{"formula": "Sn on Zn's site near the interface of amorphous Al2O3 on amorphous InGaZn4O7", "case": "1.4 Å into the amorphous InGaZn4O7 from interface 2, at a site bonded to 4 O", "xc": "HSE06", "remark": "one site in one model; this method missed its lab check", "isotropic Sn-119 hyperfine coupling of the atom with the most spin (charge state +1) [MHz]": -15860.6}
{"formula": "an O vacancy near the interface of amorphous Al2O3 on SnO(001)", "case": "7.6 Å into the SnO from interface 2, at a site bonded to 4 Sn", "xc": "HSE06+D3(BJ)", "remark": "one site in one model; this method missed its lab check", "isotropic Sn-119 hyperfine coupling of the atom with the most spin (charge state +1) [MHz]": 280.0}